DFT results

According to SevenNet-0 (machine-learned potential), Ta2NbRu in Fm-3m has a formation energy from the elements of -0.2 eV/atom.
According to PET-OMat-S (machine-learned potential), ZnHg3CdTe5 in R3m, rhombohedral has a formation energy from the elements of -0.3 eV/atom.